compound	symmetry	case	functional	remark	result
β-Si3N4(0001) with 6.0 NH2 and 6.0 NH per nm²	-	reaction N-H* + N-B(NH2)2* → (N)2B(NH2)* + NH3 (condensation; following N-H* + BCl3 → N-BCl2* + HCl and then N-BCl2* + NH3 → N-BCl(NH2)* + HCl and then N-BCl(NH2)* + NH3 → N-B(NH2)2* + HCl; the grafted B is bonded to one NH of the surface), 1.50 nm² cell	RPBE//r2SCAN+rVV10	not checked against measurements	reaction energy (to the separated products) 0.90 eV; reaction energy (to the adsorbed products, before desorption) 1.68 eV
hexagonal La2O3	-	Hf–vacancy complex (Hf_{La}–Va_{La}), charge -1, spin 1/2, about C1 symmetry, nucleus: La with 7 O at 2.38 to 2.79 Å, 2.57 Å from the atom with the most spin	PBEsol on HSE06 geometries	this charge is never the stable one; not fully relaxed; the isotropic part lacks core polarization	isotropic ¹³⁹La hyperfine coupling a -10.7 MHz; axial ¹³⁹La hyperfine coupling b (A∥ = a + 2b) 1.39 MHz
zinc-blende ZnS	F-43m	Ag on Zn's site next to a vacancy of Zn, in its lowest form at each charge	HSEsol	not checked against measurements	lowest principal value of the elastic dipole (positive if it expands the crystal) (charge -2, Fermi level at the valence band top) -4.5 eV; middle principal value of the elastic dipole (positive if it expands the crystal) (charge -2, Fermi level at the valence band top) -0.3 eV; highest principal value of the elastic dipole (positive if it expands the crystal) (charge -2, Fermi level at the valence band top) 0.3 eV
gaseous V(SiHCl2)Cl3	-	-	ωB97M-V//ωB97X-D3(BJ)	-	ground-state spin multiplicity 2